Calculated properties

[DFT-r2SCAN] Ca3Co2Te2O12 [P1]: Neel temperature = 125 K, mean field temperature = 174 K, Curie Weiss temperature = -187 K, magnon bandwidth = 27 meV, fastest magnon speed = 14 km/s, slowest magnon speed = 8.5 km/s
[DFT-r2SCAN] orthorhombic AgSbSiO5 [Pnna]: bulk over shear modulus = 1.88, longitudinal sound speed = 5.66 km/s, transverse sound speed = 3.16 km/s, mean sound speed = 3.52 km/s, Debye temperature = 440 K, minimum lattice thermal conductivity = 1.2 W/(m K)